Crystal  Case  Theory  Remark  Energy relative to the polar o-phase (Pca2_1) [meV per formula unit]
t-Hf0.5Zr0.5O2 (space group P42/nmc) co-doped with 12.5% Y and 6.25% Ce on cation sites plus 3.12% compensating V_O per O site  fully relaxed, single Hf13Zr13Y4Ce2O62 SQS  DFT (PBEsol)  the same calculation in r2SCAN+rVV10 missed its lab check; the polar phase is strongly distorted; a more distorted form of the stress-free polar phase is lower; the tetragonal cell is distorted, and is tetragonal only on average; nearer to cubic than to tetragonal  -40.8
monoclinic Hf0.5Zr0.5O2 of space group P21/c doped with Gd (3.12% of cation sites) and Ga (3.12% of cation sites), compensated by vacancies on 1.56% of O sites  fully relaxed, single Hf15Zr15GdGaO63 SQS  DFT (r2SCAN)  not checked against measurements  -46.9
La/Nb co-doped tetragonal ZrO2 (P42/nmc) with 12.5% La and 12.5% Nb on the cation sites  fully relaxed, single Zr24La4Nb4O64 SQS  HSE06 on r2SCAN+rVV10 geometries  the same calculation in r2SCAN+rVV10 missed its lab check; the polar phase is strongly distorted  -33.6
Ba:ZrO2 in the antipolar Pbca phase, 6.25 cation% Ba, with compensating V_O on 3.12% of O sites  fully relaxed, single Zr30Ba2O62 SQS  r2SCAN+rVV10  not checked against measurements  -21.9
O-deficient Sn-doped monoclinic HfO2 (P21/c), 6.25% of cations replaced by Sn and 1.56% of O sites vacant without charge compensation  fully relaxed, single Hf30Sn2O63 SQS  DFT (PBEsol)  not checked against measurements  -47.2
P42/nmc tetragonal ZrO2, Be on 3.12% of cation sites, compensating O vacancies on 1.56% of O sites  fully relaxed, single Zr31BeO63 SQS  DFT (r2SCAN)  the same calculation in r2SCAN+rVV10 missed its lab check  0.2
tetragonal Hf0.5Zr0.5O2 (P42/nmc) with cation sites 6.25% occupied by Sc and O sites 1.56% vacant for compensation and 3.12% vacant uncompensated  fully relaxed, single Hf15Zr15Sc2O61 SQS  DFT (PBEsol)  the same calculation in r2SCAN+rVV10 missed its lab check  20.2
monoclinic P21/c phase of Hf0.25Zr0.75O2 with 4.69% uncompensated vacancies on the O sublattice  fully relaxed, single Zr24Hf8O61 SQS  DFT (LDA)  not checked against measurements  -31.2
non-polar orthorhombic (Pbcn) HfO2 with Y on 6.25% of the cation sites, compensating vacancies on 1.56% of the O sites and uncompensated vacancies on 3.12% of the O sites  stress-free, one quasi-random Hf30Y2O61 cell  DFT (PBEsol)  not checked against measurements; an electronic state is unsure  90.2
Pbcn-phase HfO2 with Al and Ta substituting 3.12% and 3.12% of the cations, respectively  fully relaxed, single Hf30AlTaO64 SQS  DFT (r2SCAN)  not checked against measurements  -2.3
antipolar orthorhombic (Pbca) HfO2 with Mg on 3.12% of the cation sites and compensating vacancies on 1.56% of the O sites  stress-free, one quasi-random Hf31MgO63 cell  DFT (LDA)  not checked against measurements  -15.2
tetragonal (P42/nmc) HfO2 with In on 12.5% of the cation sites and Nb on 12.5% of the cation sites  stress-free, one quasi-random Hf24In4Nb4O64 cell  DFT (LDA)  the same calculation in r2SCAN+rVV10 missed its lab check; the tetragonal cell is distorted, and is tetragonal only on average  49.9
vacancy-compensated antipolar Pbca-HfO2 (6.25 cation% Y, 6.25 cation% Sc, 3.12% of O sites vacant)  fully relaxed, single Hf28Y2Sc2O62 SQS  DFT (r2SCAN)  not checked against measurements  -8.5
Pbcn-phase HfO2 with Sc and Nb substituting 12.5% and 12.5% of the cations, respectively  fully relaxed, single Hf24Sc4Nb4O64 SQS  DFT (PBEsol)  not checked against measurements  39.7
12.5 cation% Ce-substituted m-phase HfO2 (P21/c) with sequential dopant filling of contiguous cation layers stacked along the a direction of the polar phase  unstrained Hf28Ce4O64 supercell  DFT (PBEsol)  not checked against measurements  -40.6
P42/nmc tetragonal Hf0.5Zr0.5O2, Cr on 6.25% of cation sites, compensating O vacancies on 1.56% of O sites  fully relaxed, single Hf15Zr15Cr2O63 SQS  HSE06 on r2SCAN+rVV10 geometries  the same calculation in r2SCAN+rVV10 missed its lab check; the tetragonal cell is distorted, and is tetragonal only on average  38.3
antipolar orthorhombic (Pbca) HfO2 with Ce on 12.5% of the cation sites  stress-free, one quasi-random Hf28Ce4O64 cell  r2SCAN+rVV10  not checked against measurements  -9.1
P21/c monoclinic phase of ZrO2 with N dopants at 6.25% of anion sites and charge-neutralizing O vacancies at 3.12% of sites  unstrained Zr32O58N4 supercell  DFT (LDA)  not checked against measurements; the polar phase is strongly distorted; a more distorted form of the stress-free polar phase is lower  -53.2
non-polar orthorhombic (Pbcn) HfO2 with Te on 12.5% of the cation sites  stress-free, one quasi-random Hf28Te4O64 cell  DFT (PBEsol)  not checked against measurements  68.3
vacancy-compensated antipolar Pbca-Hf0.5Zr0.5O2 (6.25 cation% Gd, 3.12 cation% Ge, 1.56% of O sites vacant)  fully relaxed, single Zr15Hf14Gd2GeO63 SQS  DFT (r2SCAN)  not checked against measurements  -5.8
Nd:ZrO2 in the antipolar Pbca phase, 6.25 cation% Nd, with compensating V_O on 1.56% of O sites  fully relaxed, single Zr30Nd2O63 SQS  r2SCAN+rVV10  not checked against measurements  -7.3
t-ZrO2 (space group P42/nmc) co-doped with 6.25% La and 3.12% Ge on cation sites plus 1.56% compensating V_O per O site  fully relaxed, single Zr29La2GeO63 SQS  DFT (LDA)  the same calculation in r2SCAN+rVV10 missed its lab check  -48.5
P42/nmc tetragonal HfO2, Pb on 9.38% of cation sites, compensating O vacancies on 4.69% of O sites  fully relaxed, single Hf29Pb3O61 SQS  DFT (PBEsol)  the same calculation in r2SCAN+rVV10 missed its lab check; the tetragonal cell is distorted, and is tetragonal only on average  -15.5
t-ZrO2 (space group P42/nmc) co-doped with 12.5% Y and 6.25% Si on cation sites plus 3.12% compensating V_O per O site  fully relaxed, single Zr26Y4Si2O62 SQS  DFT (PBEsol)  the same calculation in r2SCAN+rVV10 missed its lab check  -70.2